Computed values

Within r²SCAN+rVV10, HNCO/α-cristobalite SiO2(101), single-silanol density 4.9 nm⁻² (0.61 intact molecules per nm²) (remark: at best metastable, as a reacted form is lower in r2SCAN+rVV10) is found to have a minimum H-bond length, adsorbate N-H···O (H···acceptor distance) of 1.81 Å, a largest adsorption-induced change in N-H bond length of 0.018 Å, a largest adsorption-induced change in C-N bond length of -0.017 Å and a largest adsorption-induced change in C-O bond length of 0.015 Å. N2H4 on AlN(0001) where each top Al atom carries either NH2 (three in four) or NH3 (one in four) (1.00 intact molecules per nm²) was studied in r²SCAN+rVV10 (remark: the slab has an unscreened polarization field), where its r_min(H···N), hydrogen bond N–H···N with adsorbate as H donor equals 2.33 Å, its largest adsorption-induced change in N-H bond length equals 0.005 Å and its largest Δd(N-N) on adsorption equals 0.000 Å. Within r²SCAN+rVV10, CoCp(CO)2 adsorbed on amorphous InGaZnO4 with 6.9 OH per nm² (0.86 intact molecules per nm²) (remark: one small patch, and a learned potential made the glass; the surface is metastable, as it has a lower form) is found to have a minimum H-bond length, surface O-H···O (H···acceptor distance) of 2.07 Å, a largest adsorption-induced change in Co-C bond length of 0.048 Å and a largest Δd(C-C) on adsorption of 0.034 Å. Within r²SCAN+rVV10, Si(100)-(2×1) with one OH and one H on each dimer (OH all on the same side of the row) and adsorbed N2 (0.85 intact molecules per nm²) is found to have a shortest O-H···N hydrogen bond length, from surface H to acceptor N of 2.25 Å and a largest Δd(N-N) on adsorption of 0.000 Å. Within r²SCAN+rVV10, SiMe3Cl adsorbed on GaN(0001), with OH on three in four of the top Ga atoms and H2O on the rest (0.95 intact molecules per nm²) (remark: the slab has an unscreened polarization field; the surface is metastable, as it has a lower form; at best metastable, as a reacted form is lower in r2SCAN+rVV10) is found to have a shortest O-H···Cl hydrogen bond length, from surface H to acceptor Cl of 2.57 Å and a largest adsorption-induced change in Si-Cl bond length of 0.019 Å. Within r²SCAN+rVV10, H2O adsorbed on Ge(100)-(2×1), with one Cl on each dimer atom (coverage 0.78 per nm², intact) is found to have a minimum H-bond length, adsorbate O-H···Cl (H···acceptor distance) of 2.38 Å and a largest adsorption-induced change in O-H bond length of 0.009 Å. Within r²SCAN+rVV10, H2O adsorbed on TiN(111), with a full layer of O in the places of the next N, and H on one O in three (coverage 1.08 per nm², intact) (remark: an idealized termination) is found to have a minimum H-bond length, surface O-H···O (H···acceptor distance) of 1.70 Å and a largest adsorption-induced change in O-H bond length of 0.012 Å. Within r²SCAN+rVV10, MeOH adsorbed on Si0.5Ge0.5(100), with OH on each dimer's Si and H on its Ge, on alternate sides of the row (coverage 0.82 per nm², intact) (remark: one random arrangement of the alloy) is found to have a minimum H-bond length, surface O-H···O (H···acceptor distance) of 1.71 Å, a largest adsorption-induced change in O-H bond length of 0.011 Å, a largest adsorption-induced change in C-H bond length of -0.006 Å and a largest adsorption-induced change in C-O bond length of 0.003 Å. EtOH adsorbed on hydroxylated α-Al2O3(0001), with 15.3 bridging OH per nm² (0.73 intact molecules per nm²) was studied in r²SCAN+rVV10, where its r_min(H···O), hydrogen bond O–H···O with adsorbate as H donor equals 1.65 Å, its largest adsorption-induced change in O-H bond length equals 0.035 Å and its largest Δd(C-C) on adsorption equals 0.010 Å. tBuNH2 adsorbed on β-Si3N4(0001) with 6.0 NH2 and 6.0 NH per nm² (0.67 intact molecules per nm²) was studied in r²SCAN+rVV10, where its r_min(H···N), hydrogen bond N–H···N with adsorbate as H donor equals 2.04 Å. Within r²SCAN+rVV10, NH3 adsorbed on hydroxylated MgO(111), with 13.1 bridging OH per nm² (1.09 intact molecules per nm²) is found to have a minimum H-bond length, adsorbate N-H···O (H···acceptor distance) of 2.17 Å and a largest adsorption-induced change in N-H bond length of 0.008 Å. tBuCOOH adsorbed on bare α-MoO3(010) (0.77 intact molecules per nm²) was studied in r²SCAN+rVV10, where its r_min(H···O), hydrogen bond O–H···O with adsorbate as H donor equals 1.90 Å, its largest adsorption-induced change in C-O bond length equals -0.019 Å and its largest Δd(C-C) on adsorption equals 0.014 Å.